Formula	System	Theory	Remark	Thermodynamic charge-state transition energy (+1/-1) measured from the valence band top of amorphous Si$_{3}$N$_{4}$ [eV]
Si dangling bond (backed by three N) near the interface of SiO2 on Si3N4 (model 2)	5.4 Å into the amorphous Si3N4 from interface 1	HSE	one site in one model; the defect moves or rebonds away from this site; this method missed its lab check	1.55